PBEsol+SOC predicts that YMn2Ga2C in P4/mmm, tetragonal (uniaxially strained by -3% along [100]) has a computed band gap of 0.00 eV.
WC predicts that Ti3Ge in I4/mmm, tetragonal has a density of electronic states g(E) within roughly 0.2 eV on either side of the Fermi level of 0.960 states/eV per atom and an average Fermi velocity of 2.548 10⁵ m/s.
DFT-PBEsol gives Rb2SrSnTe4 in I-42m (remark: without LO-TO splitting) an ω_max(Γ) of 175 cm⁻¹.
HISS gives molybdenum mononitride in P63/mmc, hexagonal (+2.4% biaxial strain parallel to (10-10)) a computed band gap of 0.00 eV. When unstrained MoN (hexagonal, ordered, P63mc) is measured, the band gap is 0 eV (a metal, no gap).
SevenNet-l3i5 (machine-learned potential) predicts that CoNiGeSi3 in R3m, rhombohedral (remark: without LO-TO splitting) has an ω_max(Γ) of 363 cm⁻¹.
DFT-HSE06 gives SiGe3O8 in C2/m, monoclinic a computed minimum direct band gap of 4.477 eV.
DFT-r2SCAN predicts that SrAlSiO4F in C2/c, monoclinic has an ε_s of 8.8.
SevenNet-l3i5 (machine-learned potential) gives Ca2Sn3As in Cm, monoclinic a heat of formation of -0.53 eV per atom.